6-cation-layer (0001) free-standing slab of La₂O₃ in the hexagonal P-3m1 phase, indexed on a 3.9 × 3.9 × 6.1 Å cell, 2×2 cell, bare, doped with 1 Hf for La and 1 N for O per 53 Å² cell, dopants in the middle layers | r2SCAN+rVV10 (remark: not checked against measurements) | solution energy (taking up monoclinic HfO2 and NH3 and giving off hexagonal La2O3 and H2O): 3.826 eV per Hf | magnitude of the change on doping in the vacuum-level step: 0.31 eV